Calculated properties

According to rev-vdW-DF2, BO adsorbed on Si-terminated C54-TiSi2(111) has a shortest adsorbate-to-substrate B–Ti bond distance of 2.27 Å, a shortest adsorbate-to-substrate B–Si bond distance of 2.29 Å and a d_B–O of the adsorbed species of 1.24 Å.